## hexagonal Ni6MgP4 (space group No. 187)
DFT (r2SCAN) results
interband ε2 at 0.5 eV: 86
interband ε2 at 0.75 eV: 59
interband ε2 at 1 eV: 46
interband ε2 at 1.25 eV: 23
interband ε2 at 1.5 eV: 17
interband ε2 at 2 eV: 13

## tetragonal Al2CuRu (space group No. 123)
DFT (r2SCAN) results
interband ε2 at 3 eV: 7.6
interband ε2 at 5 eV: 8.6

## rhombohedral Fe17Gd2 (space group No. 166)
DFT (r2SCAN) results
interband ε2 at 3 eV: 17
interband ε2 at 5 eV: 6.2

## SrPd3CuB (space group P6/mmm)
DFT (r2SCAN) results
interband ε2 at 3 eV: 9.1
interband ε2 at 5 eV: 5.1

## WMoSi4 (space group C2/m)
DFT (r2SCAN) results
interband ε2 at 3 eV: 25
interband ε2 at 5 eV: 25

## CuGe2P3 (space group Imm2)
DFT (r2SCAN) results
interband ε2 at 0.5 eV: 2.0
interband ε2 at 0.75 eV: 2.4
interband ε2 at 1 eV: 2.6
interband ε2 at 1.25 eV: 2.9
interband ε2 at 1.5 eV: 4.2
interband ε2 at 2 eV: 9.5

## cubic ordered ScMg0.5Hg0.5 (space group No. 225)
DFT (r2SCAN) results
interband ε2 at 0.5 eV: 91
interband ε2 at 0.75 eV: 30
interband ε2 at 1 eV: 23
interband ε2 at 1.25 eV: 24
interband ε2 at 1.5 eV: 18
interband ε2 at 2 eV: 14

## tetragonal Cr2V3 (space group No. 139)
DFT (r2SCAN) results
interband ε2 at 3 eV: 28
interband ε2 at 5 eV: 8.9

## monoclinic InMgBa (space group No. 12)
DFT (r2SCAN) results
interband ε2 at 0.5 eV: 37
interband ε2 at 0.75 eV: 25
interband ε2 at 1 eV: 20
interband ε2 at 1.25 eV: 21
interband ε2 at 1.5 eV: 21
interband ε2 at 2 eV: 19

## YMg3Ni2 (space group C2/m)
DFT (r2SCAN) results
interband ε2 at 0.5 eV: 111
interband ε2 at 0.75 eV: 55
interband ε2 at 1 eV: 37
interband ε2 at 1.25 eV: 26
interband ε2 at 1.5 eV: 20
interband ε2 at 2 eV: 15

## hexagonal Nb3BiTe3 (space group No. 176)
r2SCAN+rVV10 results
interband ε2 at 0.5 eV: 38
interband ε2 at 0.75 eV: 22
interband ε2 at 1 eV: 13
interband ε2 at 1.25 eV: 11
interband ε2 at 1.5 eV: 13
interband ε2 at 2 eV: 14

## hexagonal Y4GaC2Bi (space group No. 187)
DFT (r2SCAN) results
interband ε2 at 3 eV: 8.1
interband ε2 at 5 eV: 8.0

## orthorhombic Au4Ca4Sr3 (space group No. 71)
DFT (r2SCAN) results
interband ε2 at 0.5 eV: 36
interband ε2 at 0.75 eV: 37
interband ε2 at 1 eV: 27
interband ε2 at 1.25 eV: 24
interband ε2 at 1.5 eV: 21
interband ε2 at 2 eV: 9.3

## monoclinic NbS4I (space group No. 15)
r2SCAN+rVV10 results
interband ε2 at 3 eV: 3.9
interband ε2 at 5 eV: 9.8

## Ca6RhGa2 (space group P-62m)
DFT (r2SCAN) results
interband ε2 at 0.5 eV: 61
interband ε2 at 0.75 eV: 45
interband ε2 at 1 eV: 34
interband ε2 at 1.25 eV: 25
interband ε2 at 1.5 eV: 30
interband ε2 at 2 eV: 13

## CaScAl (space group P63/mmc)
DFT (r2SCAN) results
interband ε2 at 3 eV: 11
interband ε2 at 5 eV: 6.6